According to AM05, monoclinic Ag1 Au5 O4 [C2/m] has a formation energy of 0.09 eV per atom.